Calculated properties

formula & symmetry & theory & average volume per atom [Å^3/atom] \\
\hline
TiCuAg & P4/nmm & r2SCAN & 15.3 \\
Rb4CeTb3S8 & R-3m & r²SCAN+rVV10 & 27.8 \\
ScCu5Ga7 & Imm2 & r2SCAN & 14.3 \\
NbRhPt4 & Cmmm & r2SCAN & 15.3 \\
NaTi4O8 & P-1 & r²SCAN+U & 11.3 \\
CuZr4S8 & F-43m & r2SCAN & 21.8 \\
Ra2Cu2Cm2Ti2O11 & P4/mmm & r²SCAN+U & 13.1 \\
Cd2Fe(PO4)2 & P-1 & r²SCAN+U & 13.0 \\
Ti3Ga2N & P4132 & r2SCAN & 13.3 \\
KGeSe3 & P-1 & r²SCAN+rVV10 & 28.9 \\
Pa(BH4)3 & Fm-3c & r2SCAN & 11.7 \\
LaMg2Au4In & R-3m & r2SCAN & 21.4 \\
CaLaAuTe3 & P21/m & r²SCAN+rVV10 & 31.6 \\
Zr3Zn2Al4 & C2/m & r2SCAN & 17.6 \\
SrMo2(PO4)3 & P-1 & r²SCAN+U & 13.7 \\
CdGe3Br8 & R-3m & r²SCAN+rVV10 & 29.2 \\